At the r2SCAN+U and HSE06 level, tetragonal Mn(AsF₆)₂ in I4̄2d, no. 122 shows a frequency of the strongest IR mode of 595 cm-1, a band strength A of the most intense IR absorption of 791 km/mol, a total infrared absorption intensity of 3277 km/mol and an ωLO,max of 778 cm-1.